Calculated properties

tetragonal Ir₂SrSi₂ [I4/mmm], neutral missing silicon atom (v_Si), 45-atom cell; GGA-PBEsol; near-Fermi-level density of states (DOS, window half-width ≈ 0.4 eV) 0.343 states/eV per atom
rhombohedral Ir₂Fe₂₅ [R3m], far pair; r²SCAN; near-Fermi-level density of states (DOS, window half-width ≈ 0.4 eV) 0.909 states/eV per atom; spin polarization near EF -50.29 %; highest spin moment of any atom 2.701 μB
FeSi-type AlPd, magnesium on the palladium site (Mg_Pd), 12.5% Mg; HSE; near-Fermi-level density of states (DOS, window half-width ≈ 0.4 eV) 0.172 states/eV per atom
TiMo2Si2C5 [R3m]; HSEsol; near-Fermi-level density of states (DOS, window half-width ≈ 0.4 eV) 0.303 states/eV per atom
tetragonal SnY₅S₄ [I4/m], carbon on the sulfur site (C_S), 1 in 12; GGA-PBEsol; near-Fermi-level density of states (DOS, window half-width ≈ 0.4 eV) 0.332 states/eV per atom
tetragonal CuRhHf₄ [P4/mmm], neutral missing copper atom (v_Cu), 24-atom cell; r²SCAN; near-Fermi-level density of states (DOS, window half-width ≈ 0.4 eV) 0.724 states/eV per atom
tetragonal Au₃Pd₄Ti [I4/mmm], neutral interstitial hydrogen (Hᵢ), 32-atom cell; r²SCAN+SOC; near-Fermi-level density of states (DOS, window half-width ≈ 0.4 eV) 0.475 states/eV per atom
TaPd2Cu [I4/mmm]; r²SCAN+D3(BJ)-ATM; near-Fermi-level density of states (DOS, window half-width ≈ 0.4 eV) 0.495 states/eV per atom
trigonal Al₃BN₂P₂ [P3m1]; LDA; near-Fermi-level density of states (DOS, window half-width ≈ 0.4 eV) 0.073 states/eV per atom
hexagonal Mo₂ZrN₃ [P6₃/mcm]; r²SCAN; near-Fermi-level density of states (DOS, window half-width ≈ 0.4 eV) 0.454 states/eV per atom
orthorhombic Al₂Mg [Fddd]; SG4; near-Fermi-level density of states (DOS, window half-width ≈ 0.4 eV) 0.423 states/eV per atom
cubic IrNb₃ [Pm3̄n], platinum on the iridium site (Pt_Ir), 1 in 8; r²SCAN; near-Fermi-level density of states (DOS, window half-width ≈ 0.4 eV) 0.733 states/eV per atom
tetragonal ScYMg₁₄ [P4/mmm]; BEEF-vdW; near-Fermi-level density of states (DOS, window half-width ≈ 0.4 eV) 0.529 states/eV per atom
Ba2IrPt3Ge4 [P-4m2], neutral Pt vacancy (4-fold site), 30-atom cell; GGA-PBEsol; near-Fermi-level density of states (DOS, window half-width ≈ 0.4 eV) 0.528 states/eV per atom
hexagonal AlCu₃Ti₂ [P6₃/mmc], neutral aluminum antisite on the titanium site (Al_Ti), 36-atom cell; r²SCAN+D3(BJ)-ATM; near-Fermi-level density of states (DOS, window half-width ≈ 0.4 eV) 0.601 states/eV per atom; spin polarization near EF 10.06 %; total spin magnetic moment of the cell 14.92 μB; highest spin moment of any atom 1.168 μB
trigonal TaHf₂Se₄Te₂ [P3m1]; r²SCAN+D3(BJ); near-Fermi-level density of states (DOS, window half-width ≈ 0.4 eV) 0.309 states/eV per atom
In4Ga4N7As [Pm], Cd substituting for Ga (site 2 of 4), 12.5% Cd; r²SCAN; near-Fermi-level density of states (DOS, window half-width ≈ 0.4 eV) 0.036 states/eV per atom
hexagonal Sn₂In₃CoCa₃ [P6̄2m], cadmium on the tin site (Cd_Sn), 1 in 6; GGA-PBEsol; near-Fermi-level density of states (DOS, window half-width ≈ 0.4 eV) 0.572 states/eV per atom
tetragonal InTlIr₄U₄ [P4/m]; EV93; near-Fermi-level density of states (DOS, window half-width ≈ 0.4 eV) 1.871 states/eV per atom; spin polarization near EF 52.04 %; highest spin moment of any atom 1.528 μB
monoclinic Ni₅Ir [C2/m], neutral iridium antisite on the nickel site (Ir_Ni) (site 1 of 3), 36-atom cell; GGA-PBEsol; near-Fermi-level density of states (DOS, window half-width ≈ 0.4 eV) 1.594 states/eV per atom; spin polarization near EF -21.65 %; total spin magnetic moment of the cell 16.38 μB; highest spin moment of any atom 0.584 μB
Al3B4N6As [R3m]; GGA-PBEsol; near-Fermi-level density of states (DOS, window half-width ≈ 0.4 eV) 0.062 states/eV per atom
rhombohedral CoLa [R3̄m], nickel on the cobalt site (Ni_Co), 1 in 14; r²SCAN; near-Fermi-level density of states (DOS, window half-width ≈ 0.4 eV) 1.372 states/eV per atom
rhombohedral ordered ZrW₀.₅Mo₁.₅ [R3̄m], neutral tungsten antisite on the zirconium site (W_Zr), 24-atom cell; GGA-PBEsol; near-Fermi-level density of states (DOS, window half-width ≈ 0.4 eV) 0.632 states/eV per atom
tetragonal Pd₃MgCa₂As₄ [P4̄m2]; HSE; near-Fermi-level density of states (DOS, window half-width ≈ 0.4 eV) 0.302 states/eV per atom
cubic RhMoZrHf [F4̄3m]; LDA; near-Fermi-level density of states (DOS, window half-width ≈ 0.4 eV) 0.848 states/eV per atom
CuAl3 [I4/mmm], Ga substituting for Al (site 1 of 2), 1 in 24; r²SCAN+SOC; near-Fermi-level density of states (DOS, window half-width ≈ 0.4 eV) 0.350 states/eV per atom
hexagonal Zn₃Pt₂La [P6/mmm], nickel on the zinc site (Ni_Zn), 1 in 18; GGA-PBEsol; near-Fermi-level density of states (DOS, window half-width ≈ 0.4 eV) 0.471 states/eV per atom
Hf7TiC6N2 [Cm], neutral C-on-N antisite (site 2 of 2), 32-atom cell; r²SCAN; near-Fermi-level density of states (DOS, window half-width ≈ 0.4 eV) 0.134 states/eV per atom
hexagonal In₂MnZr₆ [P6̄2m]; GGA-PBEsol; near-Fermi-level density of states (DOS, window half-width ≈ 0.4 eV) 1.068 states/eV per atom
tetragonal Zn₄Rh₄NbHf₁₅ [I4mm]; HSE; near-Fermi-level density of states (DOS, window half-width ≈ 0.4 eV) 0.478 states/eV per atom
Nb4W2RuCu [R-3m], Mo substituting for W, 1 in 8; HSE; near-Fermi-level density of states (DOS, window half-width ≈ 0.4 eV) 0.419 states/eV per atom
orthorhombic La₄AsPTe₂ [Pmm2]; LDA+SOC; near-Fermi-level density of states (DOS, window half-width ≈ 0.4 eV) 0.449 states/eV per atom